First-principles data

crystal, symmetry, case, method, ⟨dNN⟩ [Å], mean bond length between the Pb site and its 12 nearest neighbours [Å]
Pb3FeNb2O9, P-3m1, on the lattice of Ba3FeNb2O9, r2SCAN meta-GGA, 2.134, 2.896